Simulation summary

According to r2SCAN, Sc3ZnC4 (space group Immm) has an interband ε2 at 0.5 eV of 34, an interband ε2 at 0.75 eV of 27, an interband ε2 at 1 eV of 23, an interband ε2 at 1.25 eV of 24, an interband ε2 at 1.5 eV of 12 and an interband ε2 at 2 eV of 11.

At the r2SCAN level, CaPdSi (space group P2_13) shows an ε′(633 nm) of -1.0 and an imaginary part of the dielectric function at 633 nm of 18.

At the r2SCAN + SOC level, AgCuAl2S4 (space group I-42m) shows a spin splitting of the valence band of 0.00 meV, an α (VB spin splitting) of 0.05 eV Å and a spin-orbit-induced spin splitting in the conduction band of 0.00 meV.

According to r2SCAN, BaRhZn2Ga (space group P4/mmm) has a CIELAB lightness L* of 72, an a* of 1, a color parameter b* of -7 and a C* of 7.